[r²SCAN] LaPd2Hg2 in Fmmm, No. 69: D(E) averaged from about 0.4 eV below to about 0.4 eV above E_F = 0.523 states/eV per atom, Voigt–Reuss–Hill shear modulus = 8.02 GPa, Hill-averaged Young's modulus = 23.37 GPa, VRH Poisson's ratio = 0.456, polycrystalline P-wave velocity = 2.986 km s⁻¹, transverse elastic wave velocity in the polycrystal = 0.849 km s⁻¹
[r2SCAN+SOC] Sc4PdAu2Ga in R-3m, No. 166, substitutional zinc impurity at the gallium site, 1 in 4: D(E) averaged from about 0.4 eV below to about 0.4 eV above E_F = 0.633 states/eV per atom
[r2SCAN+D3(BJ)] 2H-tantalum(IV) selenide, substitutional zirconium impurity at the tantalum site, 4.17% Zr (remark: doubtful: the cells may differ in a second way, such as a distortion that only some of them made, so their differences needn't come from the stated change): D(E) averaged from about 0.4 eV below to about 0.4 eV above E_F = 0.542 states/eV per atom
[rVV10] In3SbTe6 in P21/m, No. 11, substitutional tin impurity at the antimony site, 1 in 4: D(E) averaged from about 0.4 eV below to about 0.4 eV above E_F = 0.237 states/eV per atom
[r²SCAN] Pt5InBi in P4/mmm, Sb substituting for Bi, 1 in 4: D(E) averaged from about 0.4 eV below to about 0.4 eV above E_F = 0.321 states/eV per atom
[r2SCAN+D3(BJ)] molybdenum monoarsenide (MoAs) in P3m1, No. 156: D(E) averaged from about 0.4 eV below to about 0.4 eV above E_F = 0.440 states/eV per atom
[HSE06] TiCo2NiSi2 in P21/m, No. 11, neutral vacancy on the nickel sublattice, 24-atom cell: D(E) averaged from about 0.4 eV below to about 0.4 eV above E_F = 0.333 states/eV per atom
[HSE06] NiPtBi2O8 in P2/m, No. 10, substitutional tin impurity at the bismuth site, 1 in 4: D(E) averaged from about 0.4 eV below to about 0.4 eV above E_F = 0.085 states/eV per atom, degree of spin polarisation around E_F = 60.54 %, total spin moment m_s of the cell = 3 Bohr magnetons, maximum spin magnetic moment on a single atom = 1.462 Bohr magnetons